Task: estimate the GGA-PBEsol result for W substituting for Al (next to 8 Al and 4 Ti) in TiAl2 (space group I41/amd) (1 in 16).
Answer: density of states within about 0.4 eV of the Fermi level 0.501 states/eV per atom

Q: What does OFR2 give for Si substituting for Pd (site 1 of 2) in D022 NbPd3 (space group I4/mmm) (16.7% Si)?
A: The density of states within about 0.4 eV of the Fermi level is 0.638 states/eV per atom.

Q: What does MGGAC give for the neutral V_Zn defect in Ni3ZnSi2 (space group P6/mmm) (36 atoms per supercell)?
A: The density of states within about 0.4 eV of the Fermi level is 0.430 states/eV per atom.

Task: estimate the HSE result for the neutral V_Cr defect in CrAu5 (space group Cmmm) (24 atoms per supercell).
Answer: density of states within about 0.4 eV of the Fermi level 0.259 states/eV per atom, spin polarisation near the Fermi level -6.55 %, net spin moment of the cell 4.707 μB and largest spin moment on one atom 4.080 μB

Q: What does HSE give for the neutral Y_i defect in ordered YTa0.5Nb0.5Si (space group P-4m2) (24 atoms per supercell)?
A: The density of states within about 0.4 eV of the Fermi level is 0.466 states/eV per atom.

Task: estimate the HSE result for the Ge_Ga defect in V6IrGa (space group Pm-3) (1 of 4 replaced).
Answer: density of states within about 0.4 eV of the Fermi level 0.634 states/eV per atom

Task: estimate the BEEF-vdW result for the Sc_Hf defect in HfTaB4 (space group P6/mmm) (1 of 4 replaced).
Answer: density of states within about 0.4 eV of the Fermi level 0.212 states/eV per atom

Task: estimate the LAK result for AlB2-type TiB2 (space group P6/mmm).
Answer: density of states within about 0.4 eV of the Fermi level 0.129 states/eV per atom